Computed values

Formula & Case & Theory & Remark & Result \\
\hline
Re adatom on a free-standing 1H-WS2 monolayer with two neighbouring V_S2 column vacancies, top and bottom S missing in each & - & rev-vdW-DF2 on r²SCAN+rVV10 geometries & the same calculation in r2SCAN+rVV10 missed its lab check & saddle-point energy for permeation relative to the free atom -3.47 eV; transition-state energy of through-layer migration, adatom on the pristine layer as reference -2.12 eV \\
monoclinic HfO2 & Sn-for-Hf substitution next to a C-for-O substitution, on the O site with 4 Hf neighbours at a mean 2.20 Å, net spin 2 μB at charge 0 and 1 μB at charge -1, in a metastable form at charge 0 & HSE06 hybrid DFT & one charge is never the lowest (negative U); from an extrapolated curve; such barriers missed their lab check, and real ones can be far lower & classical electron trapping barrier from configuration-coordinate potential energy curves, defect charge 0 before capture 1.15 eV \\
bare α-quartz SiO2(0001), closed by siloxane bridges & band of the antisymmetric C-H stretch of CH3 bonded to N (the higher in wavenumber of 2 such; one mode per cell) at the reacting site after the step SiMe3(NMe2) → SiMe3* + NMe2*, 1.4 nm² cell & r²SCAN+rVV10 & such values missed their lab check in r2SCAN+rVV10; the product may have lower forms & ω_harm 3137 1/cm; fundamental frequency in the Morse oscillator model 3011 1/cm; harmonic frequency with H replaced by D 2321 1/cm \\
hydrolytic ring opening of the silicon nitride model cluster SiF2NH(SiH2NH)3 at the Si–N bond of SiF2-NH with H3PO4 assistance in aqueous solution & 3 further explicit waters, etchant at 1 mol/L, associative path & ωB97M-V/SMD//B3LYP-D4 & this method missed its lab check; ωB97M-V's Si-N barriers are far below those from measured etch rates & Δ‡G at 25 °C (greatest increase from the reactants or any preceding local minimum) 80.3 kJ mol⁻¹; lg(k/s⁻¹) per bond from Eyring theory at 25 °C and c(etchant) = 1 mol/L -1.3; log_10 of the per-bond second-order Eyring rate constant (M⁻¹ s⁻¹) at 25 °C in the dilute limit 6.2 \\